Simulation summary

- SnGeP2 [R3m]: optB86b-vdW (remark: doubtful) hole mass (harmonic mean over directions) 0.398 m_e
- orthorhombic Nb₂MoRu₃Si₃ [Amm2, orthorhombic]: PET-OMAD-S (machine-learned potential) (remark: without LO-TO splitting) top optical phonon 441 cm-1
- rhombohedral Zn₂SnGeO₆ [R3, rhombohedral]: vdW-DF-cx (remark: doubtful) hole mass (harmonic mean over directions) 2.523 m_e
- tetragonal NiRu [P4/mmm, tetragonal]: r²SCAN density of states within about 0.2 eV of the Fermi level 1.190 states/eV per atom, mean Fermi velocity 4.264 10⁵ m/s